First-principles data

Compound, Case, Theory, Shortest adsorbate-to-substrate O–Ru bond distance [Å], C–H bond length in the adsorbate [Å], C–O bond length in the adsorbate [Å], O–H bond length in the adsorbate [Å]
CH₃OH adsorbed on (0001)-oriented Ru precovered with ethylbenzene at 1.3 × 10¹⁴ molecules/cm², "1.59 nm² cell, PhEt: ethylbenzene", rev-vdW-DF2, 2.29, 1.10, 1.45, 0.98